First-principles data

crystal	space group	system	theory	remark	result
cyclo[CH$_{2}$CH$_{2}$CH$_{2}$CHCH]_ads → cyclo[CH$_{2}$CH$_{2}$CHCHCH]_ads + H_ads at the rhodium (100) surface	-	-	RPBE//rev-vdW-DF2	not checked against measurements	reaction energy relative to isolated adsorbed species, without coadsorbate interactions -0.17 eV
Ga vacancy near the interface between Al$_{2}$O$_{3}$ and In$_{0.5}$Ga$_{0.5}$As(110)	-	5.0 Å into the In0.5Ga0.5As from interface 1, the upper (110) face of In0.5Ga0.5As against Al2O3, at a site bonded to 4 As	DFT (r2SCAN)	one site in one model; one charge is only metastable; includes a wider rearrangement of the stack; the defect moves or rebonds away from this site; not converged with the cell's size; the same calculation in HSE06 missed its lab check	(+1/-3) charge transition level above the VBM of In$_{0.5}$Ga$_{0.5}$As 0.22 eV
pristine (111) facet of Pd	-	ordered monolayer of the phosphonic acid C12H27O3P (R-PO(OH)2 → RPO3H* + ½ H2, R = dodecyl), 4.36 molecules per nm², 2 per cell	BEEF-vdW on rev-vdW-DF2 geometries	this kind of calculation missed its lab check; r2SCAN+rVV10's magnetism here may be an artefact; such changes were mostly too negative; without spin, though the layer may be magnetic	coating-induced work function change -1.37 eV
hexafluoroacetylacetone (enol) adsorbed on GaN(0001), with NH2 on three in four of the top Ga atoms and NH3 on the rest	-	coverage 0.95 per nm², reacted: split into C5HO2F6 (unbound) and H (on N), 1 O-H bond opened	r²SCAN+rVV10	not checked against measurements; the slab has an unscreened polarization field; other products may be lower	reaction energy for chemisorption from the gas, with reaction at the surface (negative = exothermic) -1.37 eV
CCCHCC adsorbed on the I-precovered (3.3 nm⁻²), Al/Co-terminated CoAl(110) surface	-	0.91 nm² cell	r²SCAN+rVV10//rev-vdW-DF2	the same calculation in rev-vdW-DF2 missed its lab check on clean surfaces; the slab's lower magnetic state isn't used	formation energy w.r.t. CH$_{4}$(g) + H$_{2}$(g) 8.51 eV; shift in adsorption energy vs. the clean surface (positive if weaker) 1.02 eV
crystalline Fe(CF3COCHCOCF3)2	-	molecular crystal, space group C2/c, 4 formula units per primitive cell, an ordered model of a disordered crystal	r²SCAN+rVV10//rev-vdW-DF2	the same calculation in rev-vdW-DF2 missed its lab check on differences between like compounds	static sublimation energy without vibrational contributions 137.2 kJ mol⁻¹; ΔH$_{subl}$ at 298 K (est., static energy less 2RT) 132.3 kJ mol⁻¹
antiferrodistortive strontium titanate	-	palladium dopant on a titanium site, charge -1, spin 1/2, about C1 symmetry, nucleus: O with 1 Ti at 1.94 Å, 1 Pd at 1.99 Å and 4 Sr at 2.62 to 2.89 Å, 1.99 Å from the atom with the most spin	r²SCAN on HSE06 geometries	some of the distortion may be the host's own; in a test radical the isotropic part was over 25% off the all-electron value	isotropic ¹⁷O hyperfine constant A$_{iso}$ -16.6 MHz; ¹⁷O dipolar hyperfine coupling T (A∥ = a$_{iso}$ + 2T) -2.18 MHz
the intermediate in the aqueous cleavage of the Hf-O bond of HfF3-OHf(OH)3 (a cluster model of HfO2) by F⁻	-	3 further explicit waters, etchant at 1 mol/L, a path on which the metal first binds the new group; at this point: with the bond whole and a new group other than water on the metal	ωB97M-V/SMD//B3LYP-D4	-	Hf(central)–O(leaving) Wiberg index 0.45; intrinsic atomic orbital (IAO) charge on the Hf center 1.84 e; q$_{IAO}$(leaving O) -0.83 e
MnP-type RhSi(011), Si termination, with O in a subsurface interstitial site	-	axes b < a < c, the most weakly bound atom of an adsorbed layer of 5.1 O atoms/nm² (4 per cell), with the others left on the surface, most stable site up to 2.15 Å deep	rev-vdW-DF2	-	O local vibrational mode (LVM) frequency, lowest of three, host frozen 243 cm^-1; frequency ν of the second stiffest of the three localized O modes with the host held fixed 424 cm^-1; O vib. freq. (fixed host, max. of 3 modes) 597 cm^-1
amorphous HfO2 between Ti3AlC(001) electrodes	-	added Al atom (bonded to 4 O at 1.74 to 1.81 Å; 2.9 Å into the amorphous HfO2 from the electrode's outer plane) at Al on Hf's site (2.9 Å into the amorphous HfO2 from the electrode's outer plane) in a stack	LAK ΔSCF on r²SCAN geometries	atoms' shifts narrowly missed their lab check; one small model of the interface; includes a wider rearrangement of the stack; the stack's own moments are left out	Al 2p CEBE (zero at E$_{F}$, scale calibrated to one measured line) 75.64 eV
bare, unpassivated (10-10) AlN	-	N atom (bonded to 2 C and Hf) of intact adsorbed Hf(NMe2)4, coverage 0.59 per nm²	r²SCAN ΔSCF on r²SCAN+rVV10 geometries	its lab check passed, but had no case like this; partly dissociated, with a bond stretched by over 18%	N 1s binding energy (referenced to the vacuum level of the adsorbate-free surface, calibrated to one measured line) 403.08 eV; ΔBE(N 1s) vs. the substrate peak 1.97 eV; N 1s initial-state shift vs. the substrate line 1.46 eV; final-state contribution to the N 1s core-level shift relative to the substrate peak 0.51 eV
RuTi	Pm-3m, cubic	hafnium dopant on a ruthenium site	PBEsol on r²SCAN geometries	not checked against measurements; may not be converged with the cell's size	solution energy of Hf relative to bulk Hf and bulk Ru 2.63 eV
the reaction WBr5(g) + 5/2 H2(g) → W(s) + 5 HBr(g)	-	-	RPBE//rev-vdW-DF2	this method missed its lab check, putting depositions too far uphill	reaction energy (electronic) 0.76 eV; reaction free energy ΔG(T = 200 °C, p$_{i}$ = 1 bar for each gas) -0.36 eV; reaction free energy ΔG(T = 300 °C, p$_{i}$ = 1 bar for each gas) -0.58 eV; reaction free energy ΔG(T = 400 °C, p$_{i}$ = 1 bar for each gas) -0.79 eV
tantalum diffusion in bulk body-centered cubic molybdenum	-	-	DFT (r2SCAN)	this method missed its lab check	energy of Ta in the substitutional position above its ground-state configuration there 0.00 eV; energy difference between the substitutional Ta–vacancy pair on Mo sites and the most stable state of Ta there 3.06 eV
α-quartz silica	-	osmium dopant on a silicon site, charge +2, spin 1, about C2 symmetry, nucleus: Os with 4 O at 1.77 to 1.78 Å, part of the defect and with the most spin	PBEsol on HSE06 geometries	transition-metal guests' couplings missed their lab check; the ground state is unsure; much of the isotropic part may be the PAW potential's error; the PAW potential made test molecules' isotropic parts too large; the orbital term is left out, and may be large; the isotropic part lacks core polarization	isotropic part of the ¹⁸⁹Os hyperfine tensor -204 MHz
amorphous 1:3:6 indium-gallium-zinc oxide	-	O atom (bonded to 2 Ga and 1 Zn at 1.81 to 2.04 Å), defect-free, quenched sample 7	LAK on r²SCAN geometries	such values missed their lab check; a learned potential made the glass; the sign means little, as η is near 1	¹⁷O quadrupole coupling constant (C_Q) 4.07 MHz